Calculated properties

Compound	System	Functional	Change of net moment [μB]
cryolite-type sodium hexafluorovanadate(III)	neutral Na-site vacancy (v_Na), 4e (0.22, 0.06, 0.74), Na-rich environment	r2SCAN+U	-1